First-principles data

With HSEsol, we obtain for monoclinic ordered Cd$_{0.5}$Zn$_{0.5}$P$_{2}$ [C2, monoclinic] a volume of 21.6 Å³ per atom.